tetragonal PrLi₂Ge₂ (I4/mmm) by r²SCAN => modulus of elasticity in shear 43 GPa, E-modulus 100 GPa
tetragonal AgDySe₂ (I4₁md) by HSE (remark: 4f levels left out) => calculated min. direct gap 2.47 eV
monoclinic SrGeSe₂ (P2₁/c) by HSE => calculated min. direct gap 2.02 eV, calculated E_gap with SO coupling 2.01 eV
1T'-tantalum ditelluride by r2SCAN+D4 => non-dispersion part of the exfoliation energy 8.8 meV/Å^2
famatinite Cu₃SbS₄ (110) surface (I4̄2m) by RPBE => energy of adsorption of CO (GGA-RPBE) -0.40 eV
Nb15CoB16 (Cmm2) by r²SCAN => V/N 11 A^3/atom
tetragonal TiCu₈Sr₇O₁₆ (I4/mmm) by r2SCAN+U => mass density 5.79 g/cm^3, decomposition energy (negative if stable) 133 meV atom⁻¹, density of states at the Fermi level 0.11 per eV per atom
calcite-type titanium borate by r2SCAN+rVV10 => elongation of the Wulff shape 1, flatness of the equilibrium crystal habit 1.15, average surface energy γ_avg of the Wulff particle 1.238 J/m², 5 nm particle formation energy -2.816 eV per atom, particle sphericity from the Wulff construction 0.91
orthorhombic Sc₅Sb₂Te₂ (100) surface (Cmce) by r2SCAN+rVV10 => workfunction 3.7 eV
CdZnTe2 (I-42d) by HSE => HSE06 hole complexity factor 1.4, smallest eigenvalue of the HSE06 hole effective mass tensor 0.49 m₀, largest principal hole effective mass (HSE06) 0.49 m₀, HSE06 minimum direct VB1–VB2 splitting near the VBM 0.02 eV, assured N_v*K* for holes (HSE06) 1.4, assured valence-band density of states effective mass at the HSE06 level 0.62 m₀
rhombohedral SnTi₃Y₄O₁₄ (R3̄m) by r²SCAN => mass density 5.31 g/cm^3, decomposition energy (negative if stable) 10 meV atom⁻¹, cohesive energy (E_coh) 6.79 eV per atom
orthorhombic VCdCuO₄ (010) surface (Cmcm) by the study of adsorption in HSE06+D4 (starting from r2SCAN's structures) => adsorption energy E_ads of H₂O calculated using HSE06 with the D4 dispersion correction -0.87 eV, adsorption energy E_ads of NH₃ calculated using HSE06 with the D4 dispersion correction -1.06 eV, HSE06+D4 adsorption energy difference (H₂O minus NH₃) 0.19 eV
trigonal Sn₃Pd₇Mn₂ (112̄1) surface (P3̄m1) by r²SCAN => surface energy 1.3 J/m²
tetragonal CsCl₂F (P4/mmm) by HSE => HSE06 Raman shift of the most intense line above 50 cm⁻¹ 486 cm⁻¹, Raman scattering efficiency of the strongest peak above 50 cm⁻¹ (HSE06) 2833.8 10⁻⁹ per cm and steradian, sum of HSE06 scattering efficiencies of all Raman peaks above 50 cm⁻¹ excluding longitudinal optical phonons 2915.0 10⁻⁹ per cm and steradian, area of the dominant Raman line normalised to that of the whole spectrum, from the HSE06 hybrid functional 97 %, ω_max(Γ) in HSE06 without LO-TO splitting 486 cm⁻¹
CsCl-type PdZr by r²SCAN => magnetization M 0.0 μB per atom
HfTaC (Pnma) by r²SCAN => V/N 15 A^3/atom